## Ni5Sb (Cmmm), 121Sb nuclear gamma resonance (NGR) spectrum
r²SCAN results
isomer shift against InSb (Sb): 3.15 mm/s
quadrupole coupling (Sb): -0.81 mm/s
field gradient Vzz (Sb): 1.84 ×10²¹ V/m²
field gradient's asymmetry (Sb): 0.06

## ordered Cs2.5Li0.5Sb (P63/mmc), 121Sb nuclear gamma resonance (NGR) spectrum
r2SCAN+rVV10 results
isomer shift against InSb (Sb): 0.80 mm/s
quadrupole coupling (Sb): 0.14 mm/s
field gradient Vzz (Sb): -0.31 ×10²¹ V/m²
field gradient's asymmetry (Sb): 0.00

## AgPt6Sb (Fm-3m), 121Sb nuclear gamma resonance (NGR) spectrum
r²SCAN results
isomer shift against InSb (Sb): 0.35 mm/s
quadrupole coupling (Sb): 0.00 mm/s

## Ti6Sb2P (P-62m), 121Sb nuclear gamma resonance (NGR) spectrum
r²SCAN results
isomer shift against InSb (Sb): 2.20 mm/s
quadrupole coupling (Sb): -1.75 mm/s
field gradient Vzz (Sb): 3.99 ×10²¹ V/m²
field gradient's asymmetry (Sb): 0.00

## SrPb2Sb2 (R-3m), 121Sb Mössbauer spectrum
r2SCAN+rVV10 results
isomer shift against InSb (Sb): 0.31 mm/s
quadrupole coupling (Sb): 3.56 mm/s
field gradient Vzz (Sb): -8.13 ×10²¹ V/m²
field gradient's asymmetry (Sb): 0.00

## NiAs-type CrSb, 121Sb nuclear gamma resonance (NGR) spectrum
r²SCAN results
isomer shift against InSb (Sb): 0.84 mm/s
quadrupole coupling (Sb): -3.12 mm/s
field gradient Vzz (Sb): 7.11 ×10²¹ V/m²
field gradient's asymmetry (Sb): 0.01

## Ce6SbS12 (R-3), 121Sb Mössbauer spectrum
r2SCAN+rVV10 results
isomer shift against InSb (Sb): -2.81 mm/s
quadrupole coupling (Sb): -0.32 mm/s
field gradient Vzz (Sb): 0.72 ×10²¹ V/m²
field gradient's asymmetry (Sb): 0.06

## La6Sb2Te3Se (C2/m), 121Sb nuclear gamma resonance (NGR) spectrum
r2SCAN+rVV10 results
isomer shift against InSb (Sb): 1.19 mm/s
quadrupole coupling (Sb): -0.55 mm/s
field gradient Vzz (Sb): 1.26 ×10²¹ V/m²
field gradient's asymmetry (Sb): 0.64